DFT results

formula	case	functional	remark	result
gas-phase reaction Ti(N(CH3)2)4 → TiH(N(CH3)2)3 + CH3NCH2	-	r2SCAN+rVV10//PBE0-D3(BJ)	not checked against measurements	ΔH_r(T = 298 K) 198.2 kJ/mol
Ti(0001) with 5.1 Cl per nm² on its terrace	etch step *TiCl2 + *Cl → TiCl3(g) (the Ti is an adatom, and takes Cl from the terrace), 1.19 nm² cell	RPBE//r2SCAN+rVV10	not checked against measurements; a higher saddle may lie on the way; its electronic state is in doubt; r2SCAN+rVV10's magnetism here may be an artefact; the product is barely a minimum	reverse barrier from the adsorbed products 0.00 eV
(10-10)-plane 180° domain wall of wz-MgTe	IDB*, zigzag orientation, biaxial strain ε = -3% in the plane normal to [0001]	HSE06 on r2SCAN+rVV10 geometries	not checked against measurements	wall energy 80.4 mJ/m²; Peierls barrier of the domain wall per unit area 198.6 mJ/m²
Hf_Zr defect at the head-to-tail 90° (011) domain wall in Pca21 Hf0.5Zr0.5O2	a twin that exchanges b and c, by the operation (a,c,b), cations ordered in planes that alternate along a, charge 0, defect at (0.5, 0.5, 0) of the non-polar parent's cell, one defect per 75 Å² of wall	r2SCAN+rVV10	-	shortest hafnium bond at the most stable domain-wall position 2.03 angstrom; Bader charge on Hf at the lowest-energy domain-wall site 2.73 e; minimum Hf bond length in the lower-energy domain 2.04 angstrom; Bader partial charge of the hafnium atom in its preferred domain 2.73 e